At the r²SCAN+rVV10 level, rhombohedral Ta2BeCo3 (No. 166) (lattice fixed to that of Ta2BeNb3) shows an electronic density of states near the Fermi level (within about 0.2 eV) of 0.688 states/eV per atom, a DOS spin polarization near EF of -25.61 % and a largest atomic spin magnetic moment of 2.142 Bohr magnetons.

According to optPBE-vdW, orthorhombic MoAl2 (No. 59) (lattice fixed to that of TiAl2) has an electronic density of states near the Fermi level (within about 0.2 eV) of 0.619 states/eV per atom.